DFT results

compound & system & functional & remark & ΔΔE_TS (covered − clean, each vs. gas phase) [eV] \\
\hline
the reaction H2O2* → OOH* + H* on Rh(111) precovered with 1.9 (MeCp) per nm² & 1.57 nm² cell & optB88-vdW//rev-vdW-DF2 & the same calculation in rev-vdW-DF2 missed its lab check on clean surfaces' barriers; the clean surface's value is doubtful; the clean surface's cell may differ in width & -0.08 \\
reaction Mo((CH3)3CN)2(N(CH3)2)2* + O* → Mo((CH3)3CN)2(CH3NCH2)(N(CH3)2)* + OH* on Mo(321) precovered with 7.8 O per nm² & slab cell with a surface area of 1.67 nm² & RPBE//rev-vdW-DF2 & the layer rearranges into a higher form than its reference, and a lower one may exist; the clean surface's cell may differ in width; the clean surface's value is doubtful & 3.15 \\
the reaction HCOOH* → CHOH* + O* on Ir(111) precovered with 1.9 hfac per nm² & 1.61 nm² cell, hfac: hexafluoroacetylacetonate & optB88-vdW//rev-vdW-DF2 & the same calculation in rev-vdW-DF2 missed its lab check on clean surfaces' barriers; the clean surface's cell may differ in width & -0.02 \\
the reaction Ru(C6H6)(tmm)* → Ru(C6H6)* + tmm* on Ru(0001) precovered with 3.1 tmm per nm² & 1.59 nm² cell, tmm: trimethylenemethane & RPBE//rev-vdW-DF2 & the clean surface's value is doubtful; only an estimate, as no saddle converged; it binds differently on the clean surface & 5.11 \\
reaction Co(iPr-dad)2* → Co(CH3CH(CH3)NCHCNCH(CH3)CH3)(iPr-dad)* + H* on Si-terminated CoSi2(111) precovered with 6.1 Co per nm² & 1.49 nm² cell, iPr-dad: 1,4-diisopropyl-1,4-diazabutadiene & r²SCAN+rVV10//rev-vdW-DF2 & the same calculation in rev-vdW-DF2 missed its lab check on clean surfaces' barriers; may include the slab's own magnetism; it binds differently on the clean surface & -2.44 \\